Computed values

When the solution-phase Si-Si bond oxidation of SiH(SiH3)2-SiH3 (Si cluster model, oxidizer: H2O2, solvent: water) (6 further explicit waters, etchant at 1 mol/L, multistep oxidation) is calculated with LC-ωPBE-D3(BJ)/SMD//B3LYP-D4 (remark: this method missed its lab check), the relative Gibbs energy of the pre-reactive complex (25 °C, separated reactants as zero) is 32.8 kJ mol⁻¹, the ΔG‡(TS1) relative to separated reactants (Si–O formation + 2 H transfers, 25 °C) is 103.4 kJ mol⁻¹, the G_rel (intermediate, scissile bond intact, 25 °C, zero at separated reactants) is 94.1 kJ mol⁻¹, the TS2 free energy relative to the sum of the isolated reactants (Si-O forms as Si-Si and O-O break with H transfer, T = 25 °C) is 144.3 kJ mol⁻¹ and the Gibbs free energy of the product complex relative to the separated reactants at 25 °C is -440.6 kJ mol⁻¹.
We ran binary-encounter-Bethe (BEB) theory on G0W0 levels//ωB97X-D3(BJ) on gaseous B(CF3)3 (name: tris(trifluoromethyl)borane) (remark: not checked against measurements) and found that its electron impact energy at maximum σ_ion is 118 eV.
We ran r²SCAN on Ge on Al's site next to Ge on Al's site in wurtzite AlN [P63mc] (charge 0) (remark: such values missed their lab check, which had only other elements) and found that its Al 2p binding-energy shift from the defect-free crystal in the initial-state approximation (average of 2 atoms 4.4 Å from the defect center) is -0.04 eV.
We ran HSE06-D3(BJ)//r²SCAN+rVV10 on the reaction Hf(Me2amd)2* + 2 F* → Hf vacancy + HfF2(Me2amd)2(g) (Me2amd = N,N'-dimethylacetamidinate) at a top Hf atom (originally bonded to 6 F) on amorphous HfF4 (1.39 nm² cell) (remark: not checked against measurements; a state may be metastable; one site of one small amorphous model) and found that its etch product desorption energy is 3.22 eV.
We ran r²SCAN+rVV10 on the reaction Ta-O + H2S → Ta-SH + H-O of one molecule with one Ta-O bond in amorphous Ta2O5 (at one 1.84 Å bond picked for a low transition state, with the attacked Ta bonded to 6 O, and the leaving O to 2 Ta at an angle of 141° to the bond) (remark: not checked against measurements; a learned potential made the glass; other bonds change too; the search is unsure in glasses with a metal) and found that its encounter complex energy relative to the infinitely separated molecule and glass is -0.02 eV.
When the band of the antisymmetric Mo-F stretch of F bonded to Mo (mixed with the bend of OH bonded to two Al; the higher in wavenumber of 2 such; 2 modes per cell) at the reacting site after the step O-H* + MoF6 → O-MoF5* + HF on hydroxylated α-Al2O3(0001) surface with 15.3 bridging OH groups per nm² (1.4 nm² cell) is calculated with r²SCAN+rVV10 (remark: such values missed their lab check in r2SCAN+rVV10; the product may have lower forms; less sure, as it couples to atoms that were held), the ω_harm (lowest mode of the band) is 610 cm-1 and the position of the band's highest-lying mode in the harmonic approximation is 619 cm-1.
When a C atom (in C6H7N; bonded to 2 C and N) of reacted aniline (bonded to the surface, from which H2S came loose) on zinc-blende ZnS(110) at one H2S per top Zn, of which 1/3 have split into SH and H (coverage 0.82 per nm²) is calculated with r²SCAN ΔSCF on r²SCAN+rVV10 geometries (remark: its lab check passed, but had no case like this; the surface is metastable, as it has a lower form; other products may be lower), the C 1s core ionization energy (relative to the vacuum level of the surface with no adsorbate, calibrated using one experimental peak) is 290.61 eV.
We ran r²SCAN on an O atom (bonded to 2 Ga and 1 Zn; 2.64 Å from the defect) at an O vacancy holding one H (charge -1; as H on metal; the missing O was bonded to 1 In, 1 Ga and 2 Zn; nearest metals Ga at 1.8 Å, Zn at 1.8 Å, In at 2.4 Å, Zn at 2.4 Å and Ga at 2.6 Å) in amorphous indium gallium zinc oxide with an atomic ratio of In:Ga:Zn = 3:2:1 (remark: not checked against measurements; a learned potential made the glass; it may ionize in a larger cell; metals trap two of the electrons, and in HSE06 such forms are almost never as stable as charge +1; without the cell's charged background, about 0.2 eV higher per unit of positive charge; with the core hole its sign may differ) and found that its initial-state O 1s core-level shift (CLS) from the mean O binding energy in the defect-free film is -0.26 eV and its initial-state O 1s core-level binding energy shift relative to the same atom in the defect-free structure is -0.32 eV.
We ran HSE06 + transition-state theory with a kT/h prefactor on a Ge dangling bond backed by two Si and one Ge near the interface of SiO2 on relaxed Si0.5Ge0.5(001) (0.5 Å into the Si0.5Ge0.5 from interface 2, total charge +1, reaction: Ge-H + H in a bond of the channel → bare Ge + H2) (remark: one path at one site in one model; this method missed its lab check) and found that its common logarithm of the zero-point-corrected back-reaction rate in s⁻¹ at 125 °C is 2.6 and its common logarithm of the zero-point-corrected back-reaction rate in s⁻¹ at 400 °C is 7.0.
We ran rev-vdW-DF2 on Si3H8* → SiH3SiH2SiH2* + H* on F-precovered, Si-terminated tetragonal MoSi2(112) (14.5 F/nm²) (1.24 nm² cell) (remark: the layer has a lower arrangement that the search missed; the barrier may be far too high, as the path may not begin at the reactant's lowest pose; the surface itself rearranges; counts from the reactant's rearranged layer; the top may be too high, as its layer is in a higher form than the reactant's; may include a further rebuilding of the surface) and found that its length of the breaking Si-H bond in the transition state is 1.65 Å, its rigid-slab imaginary frequency at the first-order saddle point, given as a positive number is 103 cm-1, its net atomic Bader charges summed over the adsorbate in the transition state is 0.17 e and its ZPVE correction to the forward barrier height is -0.02 eV.
When a Ga atom (neighbours O at 1.84, 1.85 and 1.86 Å; H at 1.62 Å; nearest metal Zn at 3.00 Å; 1.62 Å from the defect) at an O vacancy holding two H (charge +2; as one H on metal and a hydroxyl; the missing O was bonded to 2 Ga and 1 Zn; nearest metals Ga at 1.7 Å, Zn at 2.1 Å, Ga at 2.9 Å, Ga at 3.1 Å and Zn at 3.3 Å) in amorphous indium gallium zinc oxide with an atomic ratio of In:Ga:Zn = 1:2:1 is calculated with r²SCAN (remark: such values missed their lab check; a learned potential made the glass; includes a lasting rearrangement of the glass), the ⁷¹Ga quadrupole coupling constant (C_Q) is 11.9 MHz and the asymmetry parameter η of the electric field gradient tensor is 0.86.
When substitutional Si on the B site next to a H interstitial defect in cubic boron monoarsenide (in its lowest form at each charge) is calculated with HSE (remark: not checked against measurements), the ΔEf (q = 0) at a hydrostatic volume change ΔV/V0 = -1.5% is 219 meV, the ΔEf (q = 0) at a hydrostatic volume change ΔV/V0 = +1.5% is -212 meV, the change in defect formation energy at -2% biaxial strain in the (001) plane, most favorable orientation, charge state 0 is 440 meV, the change in defect formation energy at +2% biaxial strain in the (001) plane, most favorable orientation, charge state 0 is -434 meV, the E_form(ε = -1%) − E_form(ε = 0), uniaxial σ ∥ [110], q = 0, lowest-energy orientation is 77 meV and the E_form(ε = +1%) − E_form(ε = 0), uniaxial σ ∥ [110], q = 0, lowest-energy orientation is -139 meV.
When the reaction COH* → OH* + C* on Al/Cu-terminated θ-CuAl2(101) is calculated with harmonic transition-state theory on optB88-vdW//rev-vdW-DF2 (remark: the same calculation in rev-vdW-DF2 missed its lab check on barriers; the surface itself rearranges; a lower minimum than the products' lies just after the saddle), the log10 of the reverse rate constant in s⁻¹ at 300 °C, per site at unit coverages is -1.9.
When the reaction Se-Se + H2 → Se-H + H-Se of one molecule with one Se-Se bond in GeSe2 (amorphous) (at one 2.41 Å bond picked for a low transition state, with the attacked Se bonded to 1 Ge and 1 Se, and the leaving Se to 1 Se and 1 Ge at an angle of 96° to the bond) is calculated with r²SCAN+rVV10 (remark: barely checked against measurements; a learned potential made the glass; probably about 0.2 eV too low, to judge by coupled cluster on molecules), the TS energy (relative to the isolated molecule and bare glass) is 1.37 eV and the Ea (from the molecule's lowest state next to the bond) is 1.23 eV.
We ran HSE06 + one-dimensional multiphonon theory on substitutional Ni on the Ti site in anatase (titanium(IV) oxide) (net spin 2 μB at charge +2 and 1 μB at charge +1) (remark: the same atoms are lower as another defect; the host also self-traps holes; from an extrapolated curve; such values missed their lab check badly, and real capture can be far faster) and found that its direct multiphonon-emission cross section for valence-band hole capture at 300 K, q = +1 is 1.9e-17 cm², its direct multiphonon-emission cross section for valence-band hole capture at 150 K, q = +1 is 7.3e-18 cm², its direct multiphonon-emission cross section for valence-band hole capture at 450 K, q = +1 is 3.1e-17 cm², its nonradiative hole capture coefficient at 300 K, direct multiphonon emission, for a centre initially in charge state +1 is 1.8e-10 cm³/s and its apparent activation energy Eσ for hole capture at charge +1, from the cross-section near 300 K is 0.04 eV.
We ran PBE0-D3(BJ) on r²SCAN+rVV10 geometries on the reaction Si-O + H2 → Si-H + H-O of one molecule with one Si-O bond in amorphous SiO_x (x = 1.75) in a supercell of composition Si40O70 (at one 1.65 Å bond picked for a low transition state, with the attacked Si bonded to 2 O and 2 Si, and the leaving O to 2 Si at an angle of 146° to the bond) (remark: not checked against measurements; the glass is a bond-switching model) and found that its encounter complex energy relative to the infinitely separated molecule and glass is -0.12 eV.
We ran r²SCAN+rVV10 on an O vacancy near the interface of a-Al2O3 on ML MoS2 (2.1 Å into the amorphous Al2O3 from interface 1, at a site bonded to 3 Al, Fermi level at the VBM of monolayer MoS2, against O2 molecules) (remark: one site in one model; a nearby site is lower; a lower state of another sort isn't counted; includes a wider rearrangement of the stack; not converged with the cell's size; an unsure charge correction; a lower structure may be missing; not checked against measurements) and found that its E_f (q = +2) is 3.43 eV.
When a free-standing GeO2(110) thin film (rutile, P42/mnm, 4 cation layers) (2×1 cell, with 2 NH3 taken up on each face per 36 Å² cell) is calculated with r²SCAN+rVV10 (remark: not checked against measurements), the Δd_1,2/d_bulk (cation layers counted from the surface, average of both surfaces) is 0.1 % and the Δd_2,3/d_bulk (cation layers counted from the surface, average of both surfaces) is -0.1 %.
We ran RPBE//rev-vdW-DF2 on NH2 on C6H6/Mo(321) at a precoverage of 1.2 C6H6/nm² (1.67 nm² cell) (remark: the same calculation in rev-vdW-DF2 missed its lab check on clean surfaces) and found that its formation energy referenced to gas-phase NH3 and H2 is -1.25 eV.
We ran HSE06-D3(BJ)//r²SCAN+rVV10 on the reaction O-H* + ZnEt2 → O-ZnEt* + C2H6 (first ligand exchange) on hydroxylated hexagonal La2O3(0001) surface with 10.0 OH/nm² (1.20 nm² cell) (remark: not checked against measurements) and found that its adsorption energy prior to reaction, negative for binding is -1.36 eV, its overall reaction energy, from separated reactants to separated products is -1.74 eV, its reaction energy ΔE, separated reactants → adsorbed products (before desorption) is -2.16 eV and its E_des of the gaseous product is 0.42 eV.
When the reaction Si-O + CH3OH → Si-OCH3 + H-O of one molecule with one Si-O bond in CH2-bridged OSG (SiCOH) with CH2 at 25% of the bridging sites (modeled as Si32C16O48H32) (at one 1.64 Å bond picked for a low transition state, with the attacked Si bonded to 3 O and 1 C, and the leaving O to 2 Si at an angle of 131° to the bond) is calculated with r²SCAN+rVV10 (remark: barely checked against measurements; the glass is a bond-switching model; probably about 0.2 eV too low, to judge by coupled cluster on molecules; the highest of 2 saddles), the TS energy (relative to the isolated molecule and bare glass) is 0.78 eV and the Ea (from the molecule's lowest state next to the bond) is 1.43 eV.
We ran r²SCAN on an In atom (bonded to 6 O; 3.29 Å from the defect) at an O vacancy with two H 4.3 Å away (charge 0; as two H on metals; the missing O was bonded to 4 In; the metals nearest to the vacant site are In at 2.2 Å, In at 2.7 Å, In at 2.7 Å, In at 2.9 Å and Zn at 3.0 Å) in In-Zn-O in the amorphous phase (In:Zn at. ratio 1:2) (remark: not checked against measurements; a learned potential made the glass; includes a lasting rearrangement of the glass; with the core hole its sign may differ) and found that its initial-state In 1s core-level shift (CLS) from the mean In binding energy in the defect-free film is -0.06 eV and its initial-state In 1s core-level binding energy shift relative to the same atom in the defect-free structure is -0.09 eV.
When C trapped at a vacancy of Ta in TaSi2 [P6222] (C next to 4 Si, including the vacancy's formation, C taken from CH4 with release of H2, removed Ta referred to the pure element) is calculated with r²SCAN+rVV10 on rescaled r²SCAN geometries (remark: not checked against measurements), the solution energy E_sol excluding zero-point energy is 7.10 eV and the energy of dissolution (r2SCAN ZPVE included) is 6.53 eV.
When Hf on Zr's site next to Ti on Zr's site in monoclinic ZrO2 [P21/c] (charge -2, spin 1, about C1 symmetry) is calculated with r²SCAN on HSE06 geometries, the total net spin on hafnium atoms is 0.01 electrons, the total net spin on oxygen atoms is 0.28 electrons, the total net spin on titanium atoms is 1.46 electrons and the total net spin on zirconium atoms is 0.25 electrons.
We ran CCSD(T)//ωB97X-D3(BJ) on the gas-phase dissociative ionization e⁻ + Zr(NMe2)(OH)2 → Zr(OH)2 + NMe2⁺ (rearranged) + 2 e⁻ (remark: not checked against measurements; a ground state's spin is unsure) and found that its thermochemical threshold Eth(0 K) is 9.91 eV.
We ran r²SCAN on an added Ni atom in a-SrTiO3 (charge +2, mean over cells) (remark: a learned potential made the glass) and found that its q_Bader(Ni) at the starting point of migration is 1.19 e, its total magnetisation at the starting point of the migration path is 2 μ_B, its first-neighbor distance of Ni at the starting point of the migration path is 1.92 Å and its host strain energy at the start of the migration path is 2.62 eV.
We ran rev-vdW-DF2 on CO_ad on the Si-terminated (112) facet of tetragonal WSi2 in the presence of 14.5 preadsorbed silicon atoms per nm² (1.24 nm² cell) (remark: this method missed its lab check on clean surfaces; the surface itself rearranges; the search may have missed a lower arrangement of the layer) and found that its binding energy to the surface (negative if bound) is -1.14 eV and its adsorption energy penalty vs. the clean surface (positive = weaker binding) is -0.29 eV.
When the reaction Ni(iPr-amd)* + H* → Ni* + HiPr-amd* on Ni/Si-terminated NiSi(010) (axes b < a < c) (HiPr-amd: N,N'-diisopropylacetamidine, iPr-amd: N,N'-diisopropylacetamidinate) is calculated with r²SCAN+rVV10//rev-vdW-DF2 (remark: this method puts whole depositions too far uphill), the ΔEr (each adsorbed species calculated separately) is 0.34 eV.
When vacancy-assisted Li migration in AlNTi2 [P63/mmc, no. 194] (on Al's site, paired with a vacancy of Al) is calculated with RPBE on r²SCAN geometries (remark: not checked against measurements; activation energies built on it missed their lab check), the activation energy for migration within the (001) plane is 0.74 eV and the highest transition-state energy among the impurity hops, referenced to the ground-state impurity–vacancy complex is 0.64 eV.
We ran RPBE on H diffusion along the Σ7 (0001) twist grain boundary in hcp Ru (remark: the same calculation in r2SCAN missed its lab check) and found that its ΔE for moving the solute from its most stable bulk Ru site to the segregation site (negative = downhill) is -0.19 eV.
We ran HSE on free-standing Janus MoSSe ML (2H) containing Cr at one Mo site (remark: such values missed their lab check) and found that its (1+/0) CTL above the VBM is -0.09 eV, its (1+/0) CTL below the CBM is 2.19 eV, its CTL (+1/0) w.r.t. vacuum is -6.16 eV, its (0/1-) CTL above the VBM is 1.66 eV, its (0/1-) CTL below the CBM is 0.45 eV and its CTL (0/-1) w.r.t. vacuum is -4.41 eV.
We ran HSE06 (relaxed in HSE06) + transition-state theory with r²SCAN prefactors on vacant O site in amorphous Ga–Zn oxide (Ga:Zn = 5:1) (174-atom sample no. 7) (remark: a learned potential made the glass; not checked against measurements) and found that its log10 D0 (cm²/s), q = +2, 100–400 °C is -2.0.